Cu5As [Cmmm]
functional: DFT-PBEsol
elastic Debye temperature: 330.9 K

BaCaCu4Si4N2 [Cmmm, orthorhombic]
functional: PET-OMAD-S (machine-learned potential)
elastic Debye temperature: 376.7 K

HfTiNbSn [P4mm, tetragonal]
functional: hybrid DFT (HSE06)
elastic Debye temperature: 310.3 K

Pb2F2ClBr [P4mm, tetragonal]
functional: DFT-PBEsol
elastic Debye temperature: 192.3 K

Pd2AuIn [P4/mmm]
functional: DFT (r2SCAN)
elastic Debye temperature: 272.7 K

SrNbO2 [R-3m, rhombohedral]
functional: PET-OMat-S (machine-learned potential)
elastic Debye temperature: 403.2 K

Cd3SnS2Se2 [Cmmm, orthorhombic]
functional: DFT-PBEsol
elastic Debye temperature: 260.1 K

In5P3Sb2 [Imm2, orthorhombic]
functional: PET-OMAD-S (machine-learned potential)
elastic Debye temperature: 232.0 K

C3Si4Ge7 [R3m, rhombohedral]
functional: DFT-PBEsol
elastic Debye temperature: 479.4 K

Cs4AuLiAs2 [C2/m, monoclinic]
functional: DFT-PBEsol
elastic Debye temperature: 112.1 K

Nb4Pd [C2/m]
functional: DFT-PBEsol
elastic Debye temperature: 340.4 K

Sc2PdRh [P4/mmm, tetragonal]
functional: DFT-PBEsol
elastic Debye temperature: 322.0 K